Calculated properties

Task: estimate the r2SCAN, with a core hole result for rhombohedral Sn$_5$P$_3$F$_2$ (R$\bar{3}$m) (element: Sn).
Answer: average Sn 3d5/2 binding energy (core-hole method) 485.34 eV and ΔE$_B$ of Sn 3d5/2 (max − min over sites) 1.34 eV